First-principles data

Within TASK, near-interfacial indium vacancy in the Al2O3/In0.5Ga0.5As(110) system (7.0 Å into the In0.5Ga0.5As from interface 2, the lower (110) face of In0.5Ga0.5As against Al2O3, at a site bonded to 4 As) (remark: one site in one model; one charge is only metastable; the defect moves or rebonds away from this site; the same calculation in HSE06 missed its lab check) is found to have a (+3/+1) charge transition level above the VBM of In0.5Ga0.5As of -0.15 eV and a (+2/+1) charge transition level above the VBM of In0.5Ga0.5As of -0.45 eV.